DFT results

Mg2ZnO3 (I4/mmm), -1.6% uniaxial strain along [100] / DFT (PBEsol) / lattice constant c 12.75 Å / density 4.769 g/cm³ / mean distance to the nearest neighbour 2.104 Å / shortest distance from O to its first shell of neighbours 2.104 Å / longest distance from O to its first shell of neighbours 2.145 Å / mean transverse strain 0.374 %